Computed values

compound  symmetry  theory  mean atomic volume [Å³ per atom]
Ca1 F1 Ir1 O3  Pca21  r²SCAN  12.3